{"compound": "La5AlSe8", "space_group": "I-4", "system": "P substituting for Se (site 1 of 2), 1 in 16", "method": "r²SCAN", "remark": "doubtful", "substitution energy E_sub [eV]": 1.09}
{"compound": "triclinic AuGaTe2", "space_group": "#1", "system": "cadmium-on-gallium substitution (next to 1 Au and 4 Te), 1/8 substitution", "method": "HSE06+D3(BJ)", "remark": "doubtful: it includes the strain energy of another functional's geometry", "substitution energy E_sub [eV]": 0.29}
{"compound": "Ag3Cu", "space_group": "P-6m2", "system": "Ni substituting for Cu, 1 in 9", "method": "r²SCAN", "remark": "doubtful", "substitution energy E_sub [eV]": 0.27}
{"compound": "Ti2FePt", "space_group": "P4/mmm", "system": "Zr substituting for Ti, 1 in 16", "method": "r²SCAN", "substitution energy E_sub [eV]": 0.37}
{"compound": "hexagonal LaCo4B", "space_group": "#191", "system": "barium-on-lanthanum substitution (20-fold site), 1/6 substitution", "method": "PET-OMat-S (machine-learned potential)", "substitution energy E_sub [eV]": 2.08}
{"compound": "Ir2Ni8Zn", "space_group": "C2/m", "system": "Ag substituting for Ir, 1 in 6", "method": "GGA-PBEsol", "substitution energy E_sub [eV]": 1.11}
{"compound": "trigonal ordered Ta0.5Nb0.5N", "space_group": "#150", "system": "arsenic-on-nitrogen substitution (next to 2 Nb and 3 Ta), 1/18 substitution", "method": "GGA-PBEsol", "substitution energy E_sub [eV]": 5.82}
{"compound": "1T-VS2", "space_group": "P-3m1", "system": "C substituting for S, 1 in 18", "method": "rVV10", "substitution energy E_sub [eV]": 3.09}
{"compound": "Zr2TiGa2", "space_group": "C2/m", "system": "Ta substituting for Ti, 1 in 7", "method": "r²SCAN", "substitution energy E_sub [eV]": 0.52}
{"compound": "TaNb5Mo6", "space_group": "C2/m", "system": "Hf substituting for Nb (site 3 of 3), 1 in 10", "method": "GGA-PBEsol", "substitution energy E_sub [eV]": 0.30}
{"compound": "orthorhombic Ca2Ir3PtSi4", "space_group": "#21", "system": "aluminum-on-silicon substitution (site 2 of 3), 1/12 substitution", "method": "r2SCAN+SOC", "remark": "doubtful: it includes the strain energy of another functional's geometry", "substitution energy E_sub [eV]": -0.09}
{"compound": "tetragonal V2CoGa", "space_group": "#123", "system": "aluminum-on-cobalt substitution, 1/8 substitution", "method": "r²SCAN", "substitution energy E_sub [eV]": -2.10}